Simulation summary

formula  theory  ideal work of separation [J/m^2]  shortest nearest-neighbour distance across the interface [Å]  interface dipole potential [eV]
hexagonal CdS(10-10) on a hexagonal MoTe2(0001) substrate  r²SCAN+rVV10  0.280  3.38  0.430